According to DFT-HSE06, a neutral Cu vacancy in Hf4CuGa [P4/mcc] (24-atom cell) has a N(E) within ~0.4 eV of E_F of 0.783 states/eV per atom.
At the DFT (LDA) level, Ag at the Ni position (site 1 of 2) in trigonal Co3Pd5Ni2 [P3m1] (25% Ag) shows a N(E) within ~0.4 eV of E_F of 1.245 states/eV per atom, a degree of spin polarisation around E_F of -55.58 %, a total magnetization of the cell of 15.78 μ_B and a largest local magnetic moment (spin contribution) of 1.939 μ_B.
At the r2SCAN+D4+SOC level, the neutral H interstitial in rhombohedral La8As3PSe4 [R-3m] (32-atom cell) shows a N(E) within ~0.4 eV of E_F of 0.383 states/eV per atom.
At the GFN1-xTB (tight binding) level, SnSi8C [Cm] shows a N(E) within ~0.4 eV of E_F of 0.216 states/eV per atom.
According to DFT-r2SCAN, a neutral Pd interstitial in LaPdGa [P-6m2] (36-atom cell) has a N(E) within ~0.4 eV of E_F of 0.697 states/eV per atom.
According to DFT-PBEsol, O at the N position (site 2 of 2) in orthorhombic Mo4N3 [Imm2] (16.7% O) has a N(E) within ~0.4 eV of E_F of 0.451 states/eV per atom.
At the DFT-HSE06 level, Ca at the Sr position in orthorhombic Sr2AuZn4Ge3 [C222] (1 in 6) shows a N(E) within ~0.4 eV of E_F of 0.237 states/eV per atom.
According to AM05+SOC, orthorhombic MnAl2 [Fddd] has a N(E) within ~0.4 eV of E_F of 0.662 states/eV per atom, a largest local magnetic moment (spin contribution) of 1.184 μ_B and a largest magnitude of the atomic orbital moment μ_L of 0.045 μ_B.
According to SCAN+rVV10, In6NPSb4 [Pmm2] has a N(E) within ~0.4 eV of E_F of 0.107 states/eV per atom.
According to r2SCAN+D3(BJ), orthorhombic Ta3TeS [Cmcm] has a N(E) within ~0.4 eV of E_F of 0.574 states/eV per atom and a mixing enthalpy with respect to I4/mmm Ta3Te2 and I4/mmm Ta3S2 of -7.233 meV atom⁻¹.
According to DFT-r2SCAN, the neutral H interstitial in orthorhombic CdSn7O8 [Pmm2] (32-atom cell) has a N(E) within ~0.4 eV of E_F of 0.079 states/eV per atom.
According to r2SCAN+rVV10, a neutral In vacancy in cubic Ni6In2C [Fm-3m] (36-atom cell) has a N(E) within ~0.4 eV of E_F of 0.480 states/eV per atom.
According to DFT-PBEsol, orthorhombic Rh2AgZn3 [Cmmm] has a N(E) within ~0.4 eV of E_F of 0.236 states/eV per atom.
At the r2SCAN+SOC level, tetragonal Rh2CuAl [P4/mmm] shows a N(E) within ~0.4 eV of E_F of 0.808 states/eV per atom.
According to DFT-PBEsol, neutral Pd on the Co site in tetragonal La2CoPdC [P4/mmm] (30-atom cell) has a N(E) within ~0.4 eV of E_F of 0.535 states/eV per atom.
At the BEEF-vdW level, rhombohedral Ta5V2C7 [R-3m] shows a N(E) within ~0.4 eV of E_F of 0.392 states/eV per atom.
According to DFT-HSE06, a neutral N vacancy (site 3 of 3) in hexagonal HfZr2N3 [P-6m2] (48-atom cell) has a N(E) within ~0.4 eV of E_F of 0.222 states/eV per atom.
According to HISS, Mo substituting for Co in D019 WCo3 [P63/mmc] (1 in 18) (remark: doubtful: the cells may be in different spin or electronic states, so their differences needn't come from the stated change) has a N(E) within ~0.4 eV of E_F of 0.413 states/eV per atom and a degree of spin polarisation around E_F of 12.15 %.
According to DFT-PBEsol, tetragonal Zr3Co2Au [P4/mmm] (remark: doubtful: the cells may be in different spin or electronic states, so their differences needn't come from the stated change) has a N(E) within ~0.4 eV of E_F of 1.099 states/eV per atom.
At the DFT-PBEsol level, Fe at the Ni position (site 3 of 3) in hexagonal ScNi7 [P-6m2] (1 in 21) shows a N(E) within ~0.4 eV of E_F of 1.262 states/eV per atom, a degree of spin polarisation around E_F of -38.20 %, a total magnetization of the cell of 9.348 μ_B and a largest local magnetic moment (spin contribution) of 2.683 μ_B.
According to DFT-PBEsol, a neutral Sr vacancy in trigonal Sr3PtGa3Ge2 [P31m] (27-atom cell) (remark: doubtful: this method may have relaxed the cell to another structure than the given one) has a N(E) within ~0.4 eV of E_F of 0.451 states/eV per atom.
According to DFT-r2SCAN, N substituting for C (site 8 of 8) in HfTiC2 [R3m] (4.17% N) has a N(E) within ~0.4 eV of E_F of 0.134 states/eV per atom.
According to OFR2, Sc substituting for Zr in rock-salt ZrC [Fm-3m] (1 in 16) has a N(E) within ~0.4 eV of E_F of 0.171 states/eV per atom.
At the DFT-r2SCAN level, tetragonal UOS (uranium oxysulphide) [P4/nmm] (remark: doubtful) shows a N(E) within ~0.4 eV of E_F of 0.400 states/eV per atom and a degree of spin polarisation around E_F of 97.68 %.
At the DFT (LDA) level, Mg substituting for In in InSnSb [P63mc] (12.5% Mg) shows a N(E) within ~0.4 eV of E_F of 0.350 states/eV per atom.
At the MS1 level, tetragonal Zr2TiGe2 [P4/mbm] shows a N(E) within ~0.4 eV of E_F of 0.830 states/eV per atom.
According to v2-sregTM, tetragonal Zr2Ti5N7 [I4/mmm] has a N(E) within ~0.4 eV of E_F of 0.406 states/eV per atom.
According to DFT-HSE06, LaIr2GeSi [I4mm] has a N(E) within ~0.4 eV of E_F of 0.265 states/eV per atom.
According to DFT-HSE06, a neutral Au-on-Pt antisite in Ca2PtAu [Fm-3m] (32-atom cell) has a N(E) within ~0.4 eV of E_F of 0.404 states/eV per atom.
At the DFT-PBEsol level, monoclinic Ge6Si5C [Pm] shows a N(E) within ~0.4 eV of E_F of 0.082 states/eV per atom.
According to DFT-HSE06, hexagonal MgPdGa [P-6m2] (remark: doubtful) has a N(E) within ~0.4 eV of E_F of 0.267 states/eV per atom.
At the DFT-HSE06 level, AlB2-type scandium diboride shows a N(E) within ~0.4 eV of E_F of 0.222 states/eV per atom.